DFT results

Q: What does r2SCAN+rVV10 give for TlRb₇Ge₇SiTe₁₂ (R3, no. 146)?
A: The energy of formation is -0.5 eV per atom.

Task: estimate the r2SCAN+U+rVV10 result for LiCu5V2O8 (P-42m).
Answer: density 5.05 g/cm³ and energy above competing phases 13 meV/atom

Task: estimate the r²SCAN result for Co2MnO5(OH) (Cm).
Answer: volume 8 Å³ per atom

Q: What does r²SCAN give for ZnTc₄W₂Hf₃ (R3m, no. 160) (remark: the magnetic order is undecided)?
A: The net moment is 0.0 μB per atom.